DFT results

## Cd2SiTe4 in I-42m, No. 121
hybrid DFT (HSE06) results
calculated band gap: 2.2 eV

## Li6TaBiO8 in Fmm2, No. 42, ε_[010] = -3%, uniaxial
hybrid DFT (HSE06) results
calculated band gap: 3.9 eV

## ordered ScTa0.5Nb0.5N2O in Pm, No. 6
DFT-PBEsol results
calculated band gap: 2.1 eV

## WTiSiC3 in P3m1, No. 156
LDA (VWN) results
calculated band gap: 0.0 eV

## cadmium(II) oxide (CdO) in Fm-3m, No. 225
hybrid DFT (HSE06) results
calculated band gap: 0.9 eV
observed: optical gap 2.5 eV

## TaNb5C3Te6 in Cm, No. 8, in the unit cell of TaNb5C3Se6
HSE03 results
calculated band gap: 0.0 eV

## HfSiC2 in Pmm2, No. 25
rev-vdW-DF2 results
calculated band gap: 0.0 eV

## rock salt titanium monocarbide in Fm-3m, No. 225, ε_[110] = -0.5%, uniaxial
LAK results
calculated band gap: 0.0 eV

## MgPbZn4Te6 in P3m1, No. 156, in the unit cell of MgHgZn4Te6
DFT-PBEsol results
calculated band gap: 0.7 eV

## α-O in C2/m, started as C2/c
DFT (r2SCAN) results
calculated band gap: 2.7 eV

## Mg3P2O8 in Cmce, No. 64
B3PW91 results
calculated band gap: 7.4 eV

## NaAs3O4I2 in Amm2, No. 38
M06 results
calculated band gap: 1.7 eV

## Hf2Ir2Co2SnAl in P-4m2, No. 115
PBEsol+DMFT results
calculated band gap: 0.0 eV

## ordered Hf0.2Zr0.8N in I4/mmm, No. 139, +2.4% (001) biaxial strain
EV93 results
calculated band gap: 0.0 eV

## C18H10S4 in P-1, No. 2, P = 8 GPa
GW (G0W0@r²SCAN) results
calculated band gap: 1.2 eV

## Fe7Si in I4/mmm, No. 139
SCAN+rVV10 results
calculated band gap: 0.0 eV